First-principles data

dissociative (e,2e) reaction of gas-phase BiOCl leading to neutral BiO and the Cl⁺ ion by PBE0-D3(BJ)//ωB97X-D3(BJ) (remark: not checked against measurements) → thermochemical onset at 0 K 15.89 eV
gas-phase dissociative electron attachment e⁻ + Si(O)Me → SiMe + O⁻ by PBE0-D3(BJ)//ωB97X-D3(BJ) (remark: not checked against measurements) → thermochemical onset at 0 K 4.64 eV
gas-phase dissociative ionization e⁻ + Sc(MeCp) → Sc⁺ + MeCp + 2 e⁻ by r2SCAN-D4//ωB97X-D3(BJ) (remark: not checked against measurements; an electronic state is unsure) → thermochemical onset at 0 K 9.96 eV
electron-attachment-induced cleavage of vapor-phase InCl2(NH3) into neutral InCl(NH3) and the atomic chlorine anion by PBE0-D3(BJ)//ωB97X-D3(BJ) (remark: not checked against measurements) → thermochemical onset at 0 K -1.17 eV
gas-phase dissociative electron attachment e⁻ + InH(NEtMe) → InH + NEtMe⁻ by CCSD(T)//ωB97X-D3(BJ) (remark: not checked against measurements) → thermochemical onset at 0 K 0.48 eV
gas-phase dissociative electron attachment e⁻ + EtOH → CH2CH2OH + H⁻, parent molecule: ethanol by CCSD(T)//ωB97X-D3(BJ) (remark: not checked against measurements) → thermochemical onset at 0 K 3.60 eV
gas-phase ion-pair dissociation e⁻ + GeH(CF3) → Ge(CF3)⁺ (rearranged) + H⁻ + e⁻ by B2GP-PLYP-D3(BJ)//ωB97X-D3(BJ) (remark: not checked against measurements) → thermochemical onset at 0 K 9.57 eV
gas-phase ion-pair formation e⁻ + FeCp(SiH3)(CO) → FeCp(SiH3)⁻ + CO⁺ + e⁻ by B2GP-PLYP-D3(BJ)//ωB97X-D3(BJ) (remark: not checked against measurements; spin-contaminated) → thermochemical onset at 0 K 14.00 eV
gas-phase dissociative ionization e⁻ + ZrCl3(NHtBu) → ZrCl2(NHtBu)⁺ (rearranged) + Cl + 2 e⁻ by ωB97M-V//ωB97X-D3(BJ) (remark: not checked against measurements) → thermochemical onset at 0 K 11.61 eV
RuF3⁻ formation from gaseous RuF3(NH2) by electron-induced dipolar dissociation with loss of NH2⁺ by B2GP-PLYP-D3(BJ)//ωB97X-D3(BJ) (remark: not checked against measurements; a ground state's spin is unsure) → thermochemical onset at 0 K 10.46 eV
the gas-phase dissociative electron attachment e⁻ + GaF3 → GaF2⁻ + F by ωB97M-V//ωB97X-D3(BJ) (remark: not checked against measurements) → thermochemical onset at 0 K 2.14 eV
gas-phase dissociative electron attachment e⁻ + Nb(NtBu)F2 → NbF2 + NtBu⁻ by PBE0-D3(BJ)//ωB97X-D3(BJ) (remark: not checked against measurements) → thermochemical onset at 0 K 4.83 eV
dissociative electron ionisation of an isolated Hf(NH2)4 molecule into Hf(NH2)3⁺, neutral NH2 and 2 outgoing electrons by ωB97M-V//ωB97X-D3(BJ) (remark: not checked against measurements) → thermochemical onset at 0 K 10.39 eV
the gas-phase ion-pair formation e⁻ + Ru(PhEt)(C4H6) → Ru(PhEt)⁻ + 1,3-C4H6⁺ + e⁻, PhEt: ethylbenzene, ligand: butadiene by r2SCAN-D4//ωB97X-D3(BJ) (remark: not checked against measurements) → thermochemical onset at 0 K 11.65 eV
gas-phase dissociative ionization e⁻ + PH2(OtBu) → PH(OtBu)⁺ + H + 2 e⁻ by B2GP-PLYP-D3(BJ)//ωB97X-D3(BJ) (remark: not checked against measurements) → thermochemical onset at 0 K 10.47 eV
dissociative (e,2e) reaction of gas-phase GaOCl leading to neutral GaCl and the O⁺ ion by ωB97M-V//ωB97X-D3(BJ) (remark: not checked against measurements) → thermochemical onset at 0 K 16.67 eV